Crystal, Symmetry, Functional, Remark, Net magnetic moment [μB/atom]
Hf2Mn3Ir, R-3m, PBEsol+SOC, not the ground state, 0.91